crystal  space group  case  theory  remark  substitution energy [eV]
HfNiSi2  P4/nmm  Fe substituting for Ni, 1 in 8  MACE-MPA-0 (machine-learned potential)  -  0.36
TiTa2NbC4  P4mm, No. 99  Zr-for-Ta substitution (ZrTa) (site 1 of 2), 1 out of 8  DFT-HSE06  -  -0.43
RhTeBr  -  O-for-Br substitution (OBr) in a sheet, 1 out of 12  DFT-r2SCAN  -  1.13
Ta2CrS5Se  Cm, No. 8  P-for-Se substitution (PSe), 1 out of 4  rVV10  doubtful  1.23
Ga4NP2As  Cm, No. 8  O-for-P substitution (OP) (site 2 of 2), 1 out of 8  rev-vdW-DF2  doubtful: it includes the strain energy of another functional's geometry  -1.37
CsLi2BiBr6  R-3  Ge substituting for Bi, 1 in 4  DFT-HSE06  -  1.57
Sc2S3 (discandium trisulfide)  Fddd, No. 70  Te-for-S substitution (TeS) (site 1 of 2), 1 out of 24  MACE-MPA-0 (machine-learned potential)  -  1.42
15R-carborundum  R3m, No. 160  Mg-for-Si substitution (MgSi) (site 4 of 5), 1 out of 35  DFT-HSE06  doubtful: it includes the strain energy of another functional's geometry  5.22
Ga2Al2NP3  Pm, No. 6  Sn-for-Al substitution (SnAl) (site 1 of 4), 1 out of 8  DFT-PBEsol  -  1.81
BaRhF6 (barium hexafluoridorhodate(IV))  R-3m, No. 166  S-for-F substitution (SF), 1 out of 18  DFT-r2SCAN  doubtful: the reference from which the result counts may be unsound  3.20
InAl2P3  R3, No. 146  Ge-for-Al substitution (GeAl) (site 1 of 2), 1 out of 16  DFT-PBEsol  doubtful  1.85
Ir4Zn3Si  I4/mmm, No. 139  In-for-Zn substitution (InZn) (14-fold site), 1 out of 12  SOGGA  doubtful: it includes the strain energy of another functional's geometry  0.44
δ′-niobium(III) nitride  P6_3/mmc, No. 194  Ga-for-Nb substitution (GaNb), 1 out of 24  DFT-r2SCAN  -  4.07
wurtzite GaAs  P63mc  Rh substituting for Ga, 1 in 24  DFT-PBEsol  -  1.64
Y4Zr3O12  P-1, No. 2  vanadium-for-Zr substitution (site 2 of 2), 1 out of 6  DFT-r2SCAN  -  4.01
La4RhGa3  Pmm2, No. 25  Sc-for-La substitution (ScLa) (next to 7 Ga), 1 out of 16  DFT-r2SCAN  -  0.38
Nb4N5  I4/m, No. 87  C-for-N substitution (CN) (5-fold site), 1 out of 20  MS-B86bl  doubtful: it includes the strain energy of another functional's geometry  1.33
NiSi (nickel monosilicide)  Pmmn, No. 59  Pd-for-Ni substitution (PdNi), 1 out of 16  DFT-PBEsol  -  0.22
Hf3Sn2S3Se7  P3m1, No. 156  Cl-for-S substitution (ClS) (site 2 of 3), 1 out of 9  r2SCAN+D3(BJ)-ATM  -  0.16
Mo7Cr  R-3m, No. 166  W-for-Cr substitution (WCr), 1 out of 4  DFT-PBEsol  -  -0.31
PtAg3  Pm-3m, No. 221  Zn-for-Ag substitution (ZnAg), 1 out of 24  r2SCAN+D3(BJ)  -  -0.77
ScZr3O  Pm-3m, No. 221  Bi-for-Sc substitution (BiSc), 1 out of 8  DFT (LDA)  doubtful: it includes the strain energy of another functional's geometry  0.09
Mg6In2N  P4/mmm, No. 123  Al-for-In substitution (AlIn), 1 out of 8  DFT-PBEsol  -  0.46
InGa7P6Sb2  Pm, No. 6  Ge-for-Sb substitution (GeSb) (next to 3 Ga and 1 In), 1 out of 4  r2SCAN+rVV10  doubtful  0.36